Within transition-state theory on r²SCAN+rVV10, the reaction RuO4 → RuO4* (with its Ru=O added across a bond of the surface's Si, which opens) on amorphous Si3N4 with 4.3 F and 4.3 NH per nm² (1.16 nm² cell, gas at 10 Pa) (remark: this method missed its lab check on sticking probabilities; its edge-sharing tetrahedra may be unusually reactive; one patch of a glass that a learned potential made; the slab has a lower form; with estimated vibrations) is found to have a log10 of the prefactor of the reaction from the adsorbed state in s⁻¹ at 250 °C of 11.1 and a log10 of the forward rate constant from the adsorbed state (s⁻¹) at 250 °C of 1.2. Within transition-state theory on r²SCAN+rVV10, the reaction O-H* + MoCl5 → O-MoCl4* + HCl at a full inhibitor layer of (dimethylamino)trimethylsilane (bound by SiMe3(NMe2) + H* → SiC3H9* + C2H7N; 2.8 per nm²) on amorphous SiO2 surface with an OH density of 4.1 nm⁻² (1.45 nm² periodic slab, gas held at 10 Pa) (remark: not checked against measurements; an unconfirmed saddle; one patch of a glass that a learned potential made; the slab has a lower form; with estimated vibrations) is found to have a log10 of the prefactor of the reaction from the adsorbed state in s⁻¹ at 400 °C of 12.2 and a log10 of the forward rate constant from the adsorbed state (s⁻¹) at 400 °C of -4.0. Within transition-state theory on r²SCAN+rVV10, the reaction TaCl5 → TaCl4* + Cl* at a full inhibitor layer of butanethiol (bound by BuSH → C4H9S* + ½ H2; 6.1 per nm²), less one molecule per cell, on bare Cu(111) (1.48 nm² cell, gas at 10 Pa) (remark: not checked against measurements; with estimated vibrations) is found to have a log10 of the prefactor of the reaction from the adsorbed state in s⁻¹ at 400 °C of 12.8 and a log10 of the forward rate constant from the adsorbed state (s⁻¹) at 400 °C of 5.9. The reaction [C5H7O2]* + Ru(chd)(CO)3 → [C5H7O2]Ru(chd)(CO)2* + CO (Ru(chd)(CO)3 = tricarbonyl(1,3-cyclohexadiene)ruthenium) at a full inhibitor layer of acetylacetone (enol) (bound by Hacac → C5H7O2* + ½ H2; 2.5 per nm²) on clean (0001) facet of Ru (1.57 nm² periodic slab, gas held at 10 Pa) was studied in transition-state theory on r²SCAN+rVV10 (remark: not checked against measurements; an unconfirmed saddle; with estimated vibrations), where its log10 of the prefactor of the reaction from the adsorbed state in s⁻¹ at 250 °C equals 10.2 and its log10 of the forward rate constant from the adsorbed state (s⁻¹) at 250 °C equals -7.2. Within transition-state theory on r²SCAN+rVV10, the reaction acetone → C3H5O* + H* (by C-H scission, with the H going to the surface's N) on clean TiN(100) surface (1.16 nm² periodic slab, gas held at 10 Pa) (remark: this method missed its lab check on sticking probabilities; its electronic state is in doubt; with estimated vibrations) is found to have a log10 of the prefactor of the reaction from the adsorbed state in s⁻¹ at 250 °C of 14.2 and a log10 of the forward rate constant from the adsorbed state (s⁻¹) at 250 °C of 4.3. Within transition-state theory on r²SCAN+rVV10, the reaction EtI → I* + C2H5* (EtI = iodoethane) on amorphous Al2O3 surface with an OH density of 7.2 nm⁻² (1.11 nm² periodic slab, gas held at 10 Pa) (remark: this method missed its lab check on sticking probabilities; one patch of a glass that a learned potential made; other bonds change too; the slab has a lower form; with estimated vibrations) is found to have a log10 of the prefactor of the reaction from the adsorbed state in s⁻¹ at 250 °C of 12.0 and a log10 of the forward rate constant from the adsorbed state (s⁻¹) at 250 °C of 0.0. Within transition-state theory on r²SCAN+rVV10, the reaction Ru(chd)(CO)3 → Ru(CO)3* + chd* (with further changes of bonds; Ru(chd)(CO)3 = tricarbonyl(1,3-cyclohexadiene)ruthenium) on clean TiSi2(001) with the C54 structure (1.57 nm² periodic slab, gas held at 10 Pa) (remark: this method missed its lab check on sticking probabilities; a lower path may exist; includes a rearrangement of the surface; other bonds change too; the adsorbed molecule has a nearly broken bond; the slab has a lower form) is found to have a log10 of the prefactor of the reaction from the adsorbed state in s⁻¹ at 250 °C of 13.8 and a log10 of the forward rate constant from the adsorbed state (s⁻¹) at 250 °C of 6.6. Within transition-state theory on r²SCAN+rVV10, the reaction [C5H7O2]* + MoO2Cl2 → Cl* + [C5H7O2]MoO2Cl* at a full inhibitor layer of acetylacetone (enol) (bound by Hacac → C5H7O2* + ½ H2; 3.3 per nm²) on bare Mo(110) (1.54 nm² cell, gas at 10 Pa) (remark: not checked against measurements; an unconfirmed saddle; the adsorbed precursor is ionized, so this holds only at about one per cell; with estimated vibrations) is found to have a log10 of the prefactor of the reaction from the adsorbed state in s⁻¹ at 400 °C of 11.5 and a log10 of the forward rate constant from the adsorbed state (s⁻¹) at 400 °C of 0.5. The reaction [C4H10O3P]H* + Ru(EtCp)2 → [C4H10O3P]Ru(EtCp)* + EtCpH (Ru(EtCp)2 = bis(ethylcyclopentadienyl)ruthenium) at a full inhibitor layer of butylphosphonic acid (bound by BuPO3H2 → PC4H10O3* + ½ H2; 5.4 per nm²), less one molecule per cell, on clean (110) facet of W (1.48 nm² periodic slab, gas held at 10 Pa) was studied in transition-state theory on r²SCAN+rVV10 (remark: not checked against measurements; from a constrained structure, not a true saddle; the reference layer relaxed to a lower form; with estimated vibrations), where its log10 of the prefactor of the reaction from the adsorbed state in s⁻¹ at 250 °C equals 12.6 and its log10 of the forward rate constant from the adsorbed state (s⁻¹) at 250 °C equals -40.6. Within transition-state theory on r²SCAN+rVV10, the reaction Ru(tmm)(CO)3 → Ru(tmm)(CO)2* + CO (Ru(tmm)(CO)3 = tricarbonyl(trimethylenemethane)ruthenium) at a full inhibitor layer of (dimethylamino)trimethylsilane (bound by SiMe3(NMe2) + H* → SiC3H9* + C2H7N; 3.4 per nm²), less one molecule per cell, on amorphous TiO2 surface with an OH density of 4.1 nm⁻² (1.46 nm² periodic slab, gas held at 10 Pa) (remark: not checked against measurements; one patch of a glass that a learned potential made; with estimated vibrations) is found to have a log10 of the prefactor of the reaction from the adsorbed state in s⁻¹ at 250 °C of 12.7 and a log10 of the forward rate constant from the adsorbed state (s⁻¹) at 250 °C of -3.4. The reaction butanal → butanal* (bound by its C and its O) on m-ZrO2(-111) hydroxylated with 4.5 bridging OH nm⁻² (1.33 nm² periodic slab, gas held at 10 Pa) was studied in transition-state theory on r²SCAN+rVV10 (remark: this method missed its lab check on sticking probabilities; includes a rearrangement of the surface; with estimated vibrations), where its log10 of the prefactor of the reaction from the adsorbed state in s⁻¹ at 250 °C equals 11.8 and its log10 of the forward rate constant from the adsorbed state (s⁻¹) at 250 °C equals 11.1. Within transition-state theory on r²SCAN+rVV10, the reaction Mo(NMe2)4 → Mo(NMe2)3* + NMe2* (with further changes of bonds; Mo(NMe2)4 = tetrakis(dimethylamido)molybdenum) on model native oxide of Cu: Cu2O(100), bridging OH coverage 5.6 per nm² (1.43 nm² periodic slab, gas held at 10 Pa) (remark: this method missed its lab check on sticking probabilities; a lower path may exist; its electronic state is in doubt; with estimated vibrations) is found to have a log10 of the prefactor of the reaction from the adsorbed state in s⁻¹ at 250 °C of 10.7 and a log10 of the forward rate constant from the adsorbed state (s⁻¹) at 250 °C of 3.9. Within transition-state theory on r²SCAN+rVV10, the reaction Hf(NMe2)4 → Hf(NMe2)3* + NMe2* (Hf(NMe2)4 = tetrakis(dimethylamido)hafnium) on amorphous InGaZnO4 with 6.9 OH per nm² (1.16 nm² cell, gas at 10 Pa) (remark: this method missed its lab check on sticking probabilities; a lower, reacted state exists; crowded by its periodic images; one patch of a glass that a learned potential made; the saddle may be that of another motion; the slab has a lower form; with estimated vibrations) is found to have a log10 of the prefactor of the reaction from the adsorbed state in s⁻¹ at 250 °C of 12.5 and a log10 of the forward rate constant from the adsorbed state (s⁻¹) at 250 °C of 3.2. The reaction Ru(tmm)(CO)3 → Ru(tmm)(CO)2* + CO* (Ru(tmm)(CO)3 = tricarbonyl(trimethylenemethane)ruthenium) at a full inhibitor layer of aniline (bound by aniline → aniline*; 1.8 per nm²) on clean (111) facet of Pt (1.67 nm² periodic slab, gas held at 10 Pa) was studied in transition-state theory on r²SCAN+rVV10 (remark: not checked against measurements; from a constrained structure, not a true saddle; the inhibitors move aside, over an unknown barrier; the top may be a constrained point on the way into the layer; with estimated vibrations), where its log10 of the prefactor of the reaction from the adsorbed state in s⁻¹ at 250 °C equals 12.1 and its log10 of the forward rate constant from the adsorbed state (s⁻¹) at 250 °C equals 7.4. The reaction [C6H6N]* + HfCl4 → Cl* + [C6H6N]HfCl3 at a full inhibitor layer of aniline (bound by aniline + OH* → C6H6N* + H2O; 4.2 per nm²) on amorphous HfO2 surface with an OH density of 6.7 nm⁻² (1.19 nm² periodic slab, gas held at 10 Pa) was studied in transition-state theory on r²SCAN+rVV10 (remark: not checked against measurements; from a constrained structure, not a true saddle; one patch of a glass that a learned potential made; with estimated vibrations), where its log10 of the prefactor of the reaction from the adsorbed state in s⁻¹ at 250 °C equals 13.1 and its log10 of the forward rate constant from the adsorbed state (s⁻¹) at 250 °C equals 1.3. Within transition-state theory on r²SCAN+rVV10, the reaction Ru(tmm)(CO)3 → Ru(tmm)(CO)2* + CO* (Ru(tmm)(CO)3 = tricarbonyl(trimethylenemethane)ruthenium) at a full inhibitor layer of ethanol (bound by EtOH → C2H5O* + ½ H2; 5.4 per nm²), less one molecule per cell, on clean (0001) facet of Co (1.47 nm² periodic slab, gas held at 10 Pa) (remark: not checked against measurements; from a constrained structure, not a true saddle; the reference layer relaxed to a lower form; the top may be a constrained point on the way into the layer; with estimated vibrations) is found to have a log10 of the prefactor of the reaction from the adsorbed state in s⁻¹ at 250 °C of 11.7 and a log10 of the forward rate constant from the adsorbed state (s⁻¹) at 250 °C of 2.2.